Simulation summary

r²SCAN gives Na3CaTa4N8 in R-3m a calculated band-gap energy of 0.0 eV.

HSE06 predicts that a (100)-oriented WSi₂C₃ surface in Imm2 (9.1 Å thick film) has a calculated band-gap energy of 0.0 eV.

WC predicts that Sc3MnN in R-3c has a calculated band-gap energy of 0.0 eV.

TM gives AlMn₅ in Cmmm a calculated band-gap energy of 0.0 eV.

PBEsol+DMFT predicts that a (001)-oriented NiPt₂ surface in I4/mmm (22.0 Å thick film) has a calculated band-gap energy of 0.0 eV.

HSE06 gives CuTiHf₅Te₂ in Amm2 a calculated band-gap energy of 0.0 eV.

HLE17 gives ordered Ba₀.₇₅Ca₀.₂₅Te₀.₂₅Se₀.₇₅ in Amm2 a calculated band-gap energy of 2.7 eV.

r²SCAN gives a (101)-oriented AlMn surface in I4₁/amd (6.6 Å thick film) a calculated band-gap energy of 0.0 eV.

PBEsol predicts that TiTa2Ge3Si3 in C2 has a calculated band-gap energy of 0.0 eV.

HSE06 gives Mo₄BSi in P4/mcc a calculated band-gap energy of 0.0 eV.

HSEsol predicts that a (110)-oriented Al₄Ni₃Rh surface in P4/mmm (6.1 Å thick film) has a calculated band-gap energy of 0.0 eV.

HSE06 gives a thin (100)-oriented layer of Ag₅MgSr (~7 Å thick, outermost Ag replaced by Cu) a calculated band-gap energy of 0.0 eV.